When titanium manganese aluminum boride (Ti3Mn2Al2B3) (space group R-3m, No. 166) is calculated with GGA-PBE, the energy of formation is -0.31 eV/atom.
We ran PET-OMAD-S (machine-learned potential) on AlB2P3 (space group P3m1, No. 156) (remark: doubtful: it includes the strain energy of another functional's geometry) and found that its energy of formation is 0.05 eV/atom.
We ran PET-OMat-S (machine-learned potential) on WReCo2P2 (space group Pmn21) and found that its energy of formation is -0.40 eV/atom.
We ran PET-OMat-S (machine-learned potential) on manganese aluminum carbide (Mn3AlC) (space group Pm-3m, No. 221) and found that its energy of formation is -0.26 eV/atom.
We ran GGA-PBEsol on kesterite SnZnCu2O4 and found that its energy of formation is -0.96 eV/atom.
When PdPt3GeSi3 (space group Pm, No. 6) is calculated with SevenNet-0 (machine-learned potential), the energy of formation is -0.62 eV/atom.
When Fe2Ni intermetallic (space group P-3m1, No. 164) is calculated with LDA (remark: doubtful: it includes the strain energy of another functional's geometry), the energy of formation is 0.09 eV/atom.
We ran PBE+U on Eu2SmAl11 intermetallic (space group Immm, No. 71) and found that its energy of formation is -0.29 eV/atom.
We ran GGA-PBEsol on K2SbNbO6 (space group P4/mmm) and found that its energy of formation is -2.08 eV/atom.
We ran SevenNet-l3i5 (machine-learned potential) on Nb2TaCN2 (space group Cm, No. 8) and found that its energy of formation is -0.78 eV/atom.
We ran GGA-PBE on potassium yttrium copper oxide (KYCuO3) (space group Imm2, No. 44) and found that its energy of formation is -1.87 eV/atom.
We ran GGA-PBE on ordered Sc0.5Al0.5N (space group R-3m, No. 166) and found that its energy of formation is -1.48 eV/atom.
We ran GGA-PBE on ordered In0.5Ga0.5As0.5Sb0.5 (space group P3m1, No. 156) and found that its energy of formation is -0.21 eV/atom.
When AlGa4NP4 (space group R3m, No. 160) is calculated with r²SCAN, the energy of formation is -0.49 eV/atom.
When Ge2Sb2Te5 (space group Cm, No. 8) is calculated with MACE-MPA-0 (machine-learned potential), the energy of formation is -0.10 eV/atom. As measured, Ge2Sb2Te5 (layered tetradymite-like, P-3m1) has a formation enthalpy of -96.16 kJ/mol (298 K, silver-saturated, extrapolated from 455-505 K, EMF of galvanic cells).
We ran GGA-PBEsol on gold oxide (AuO2) (space group P42/mnm, No. 136) (remark: doubtful: it includes the strain energy of another functional's geometry) and found that its energy of formation is 0.09 eV/atom.
We ran GGA-PBEsol on Li4NCl (space group R-3m, No. 166) and found that its energy of formation is -0.93 eV/atom.
We ran LDA on PbSiAs2 (space group R3m, No. 160) (remark: doubtful: it includes the strain energy of another functional's geometry) and found that its energy of formation is 0.14 eV/atom.
When HfSiN2O (space group Cm, No. 8) is calculated with LDA (remark: doubtful: it includes the strain energy of another functional's geometry), the energy of formation is -2.13 eV/atom.
We ran PBE+U on Eu3BaF4Cl4 (space group P4mm, No. 99) and found that its energy of formation is -3.57 eV/atom.
When potassium calcium titanium oxide (K2CaTiO4) (space group Pmm2, No. 25) is calculated with GGA-PBEsol, the energy of formation is -2.32 eV/atom.
When WMo3S8 (space group Imm2) is calculated with LDA (remark: doubtful: it includes the strain energy of another functional's geometry), the energy of formation is -1.08 eV/atom.
When Ge4SSe2Te (space group Pmmm) is calculated with LDA (remark: doubtful: it includes the strain energy of another functional's geometry), the energy of formation is -0.21 eV/atom.
We ran GGA-PBE on CoLaO2Te (space group Pmm2, No. 25) and found that its energy of formation is -1.65 eV/atom.
We ran PET-OMat-S (machine-learned potential) on platinum titanium silicide (PtTiSi2) (space group Pmn21, No. 31) and found that its energy of formation is -0.58 eV/atom.
When ordered HgS0.5Se0.5 (space group P3m1, No. 156) is calculated with GGA-PBEsol, the energy of formation is -0.18 eV/atom.
We ran GGA-PBE on ordered HgS0.25Se0.25Te0.5 (space group P3m1, No. 156) (remark: doubtful) and found that its energy of formation is -0.13 eV/atom.
When ordered HfSn0.5Si0.5O4 (space group I-4m2, No. 119) is calculated with GGA-PBE (remark: doubtful: it includes the strain energy of another functional's geometry), the energy of formation is -2.72 eV/atom.
We ran GGA-PBE on ordered Ga0.5Al0.5Sb0.25As0.75 (space group P-4m2, No. 115) and found that its energy of formation is -0.32 eV/atom.
We ran GGA-PBE on MoFeCo3Cu3 intermetallic (space group P-4m2, No. 115) (remark: doubtful: it includes the strain energy of another functional's geometry) and found that its energy of formation is 0.19 eV/atom.
We ran GGA-PBEsol on ordered Al1.5Ga0.5O3 (space group R3, No. 146) and found that its energy of formation is -2.85 eV/atom.
We ran GGA-PBEsol on VCoSi4 (space group R-3m) and found that its energy of formation is -0.36 eV/atom.